Simulation summary

When orthorhombic Pt₂MgCa₂ [Immm] is calculated with TASK (remark: not checked against measurements), the a-axis ρ₀λ figure of merit in the constant-mean-free-path approximation is 13.2 ×10⁻¹⁶ Ω m², the ρλ along the b axis at constant λ is 12.4 ×10⁻¹⁶ Ω m², the c-axis ρ₀λ figure of merit in the constant-mean-free-path approximation is 20.5 ×10⁻¹⁶ Ω m² and the direction-averaged ρ₀λ product (constant mean free path approximation) is 14.6 ×10⁻¹⁶ Ω m².